rhombohedrally stacked 8-layer WS2 with the layer sequence AbA BcB CaC AbA BcB CaC AbA BcB, stacking order: bottom → top, anions: uppercase by rev-vdW-DF2 (remark: not checked against measurements) -> V_2 − V_1 (mean electrostatic potential at each layer's atoms, layers numbered from the bottom) -52.3 mV, V_3 − V_2 (mean electrostatic potential at each layer's atoms, layers numbered from the bottom) -61.1 mV, V_4 − V_3 (mean electrostatic potential at each layer's atoms, layers numbered from the bottom) -61.2 mV, V_5 − V_4 (mean electrostatic potential at each layer's atoms, layers numbered from the bottom) -61.1 mV, V_6 − V_5 (mean electrostatic potential at each layer's atoms, layers numbered from the bottom) -61.2 mV, V_7 − V_6 (mean electrostatic potential at each layer's atoms, layers numbered from the bottom) -61.3 mV